{"compound": "bare (-111)-oriented monoclinic ZrO₂ surface", "system": "ordered monolayer of the phosphonic acid C6H7O3P (R-PO(OH)2 → RPO3H* + H*, R = phenyl, H* on a surface anion), 2.25 molecules per nm², 1 per cell", "method": "rev-vdW-DF2", "remark": "protons moved, so the layer isn't quite the equation's product", "mean number of adsorbate–substrate bonds [per molecule]": 3, "mean bonding distance between oxygen in the molecule and zirconium in the surface [Å]": 2.19}
{"compound": "TiO₂ (anatase, (101) surface, no adsorbates)", "system": "ordered monolayer of the thiol C12H10S (R-SH → RS* + H*, R = biphenyl-4-yl, H* on a surface anion), 3.45 molecules per nm², 2 per cell", "method": "rev-vdW-DF2", "remark": "protons moved, so the layer isn't quite the equation's product", "mean number of adsorbate–substrate bonds [per molecule]": 1, "mean bonding distance between sulfur in the molecule and titanium in the surface [Å]": 2.59}
{"compound": "clean Co(0001)", "system": "ordered monolayer of the amine C6H7N (R-NH2 → RNH2*, R = phenyl), 4.76 molecules per nm², 2 per cell", "method": "rev-vdW-DF2", "mean number of adsorbate–substrate bonds [per molecule]": 1, "mean bonding distance between nitrogen in the molecule and cobalt in the surface [Å]": 2.20}
{"compound": "clean W(110)", "system": "ordered monolayer of the sulfonic acid C6H6O3S (R-SO3H → RSO3* + ½ H2, R = phenyl), 4.72 molecules per nm², 2 per cell", "method": "rev-vdW-DF2", "mean number of adsorbate–substrate bonds [per molecule]": 3, "mean bonding distance between oxygen in the molecule and tungsten in the surface [Å]": 2.23}
{"compound": "alpha-phase Al₂O₃ with a clean exposed (0001) plane", "system": "ordered monolayer of the carboxylic acid C7H6O2 (R-COOH → RCOO* + H*, R = phenyl, H* on a surface anion), 5.11 molecules per nm², 2 per cell", "method": "rev-vdW-DF2", "mean number of adsorbate–substrate bonds [per molecule]": 1.5, "mean bonding distance between oxygen in the molecule and aluminum in the surface [Å]": 1.93}
{"compound": "α-cristobalite SiO2(101) with 4.9 single silanols per nm²", "system": "ordered monolayer of the aminosilane C10H17NSi (O-H* + R-SiMe2(NMe2) → O-SiMe2R* + HNMe2, R = phenyl), 2.45 molecules per nm², 2 per cell", "method": "rev-vdW-DF2", "mean number of adsorbate–substrate bonds [per molecule]": 1, "mean bonding distance between silicon in the molecule and oxygen in the surface [Å]": 1.69}
{"compound": "bare (-111)-oriented monoclinic HfO₂ surface", "system": "ordered monolayer of the amine C6H7N (R-NH2 → RNH2*, R = phenyl), 2.29 molecules per nm², 1 per cell", "method": "rev-vdW-DF2", "mean number of adsorbate–substrate bonds [per molecule]": 1, "bond length between the molecule's anchoring N atom and the substrate Hf [Å]": 2.41}
{"compound": "clean Cu(100)", "system": "ordered monolayer of the thiol C2H6S (R-SH → RS* + ½ H2, R = ethyl), 4.51 molecules per nm², 2 per cell", "method": "rev-vdW-DF2", "remark": "without the metal adatoms that real thiolates bind", "mean number of adsorbate–substrate bonds [per molecule]": 3, "mean bonding distance between sulfur in the molecule and copper in the surface [Å]": 2.31}
{"compound": "clean TiN(100) surface", "system": "ordered monolayer of the phosphonic acid C6H7O3P (R-PO(OH)2 → RPO3* + H2, R = phenyl), 3.2 molecules per nm², 2 per cell", "method": "rev-vdW-DF2", "mean number of adsorbate–substrate bonds [per molecule]": 3, "mean bonding distance between oxygen in the molecule and titanium in the surface [Å]": 2.01}
{"compound": "clean Mo(110)", "system": "ordered monolayer of the phosphonic acid C12H11O3P (R-PO(OH)2 → RPO3H* + ½ H2, R = biphenyl-4-yl), 3.58 molecules per nm², 1 per cell", "method": "rev-vdW-DF2", "mean number of adsorbate–substrate bonds [per molecule]": 3, "mean bonding distance between oxygen in the molecule and molybdenum in the surface [Å]": 2.27}
{"compound": "clean Pt(111)", "system": "ordered monolayer of the thiol C6H6S (R-SH → RS* + ½ H2, R = phenyl), 3.75 molecules per nm², 1 per cell", "method": "rev-vdW-DF2", "mean number of adsorbate–substrate bonds [per molecule]": 3, "mean bonding distance between sulfur in the molecule and platinum in the surface [Å]": 2.51}
{"compound": "H/Si(100)-(2×1) (1 H on each dimer atom)", "system": "ordered monolayer of the alkene C14H12 (Si-H* + R-CH=CH2 → Si-CH2CH2R*, R = biphenyl-4-yl), 3.38 molecules per nm², 2 per cell", "method": "rev-vdW-DF2", "mean number of adsorbate–substrate bonds [per molecule]": 1, "mean bonding distance between carbon in the molecule and silicon in the surface [Å]": 1.91}
{"compound": "Ge(100)-(2×1), with one H on each dimer atom", "system": "ordered monolayer of the alkyne C8H6 (Ge-H* + R-C≡CH → Ge-CH=CHR*, R = phenyl), 3.13 molecules per nm², 2 per cell", "method": "rev-vdW-DF2", "mean number of adsorbate–substrate bonds [per molecule]": 1, "mean bonding distance between carbon in the molecule and germanium in the surface [Å]": 1.95}
{"compound": "clean Ru(0001)", "system": "ordered monolayer of the thiol C6H6S (R-SH → RS* + ½ H2, R = phenyl), 3.97 molecules per nm², 2 per cell", "method": "rev-vdW-DF2", "mean number of adsorbate–substrate bonds [per molecule]": 3, "mean bonding distance between sulfur in the molecule and ruthenium in the surface [Å]": 2.31}
{"compound": "clean Cu₂O(111) surface", "system": "ordered monolayer of C6H6O (R-OH → RO* + H*, R = phenyl, H* on a surface anion), 4.84 molecules per nm², 3 per cell", "method": "rev-vdW-DF2", "remark": "a non-stoichiometric surface may be more stable; not every molecule is bonded to the surface; protons moved, so the layer isn't quite the equation's product; includes a rearrangement of the surface", "mean number of adsorbate–substrate bonds [per molecule]": 0.67, "mean bonding distance between oxygen in the molecule and copper in the surface [Å]": 1.85}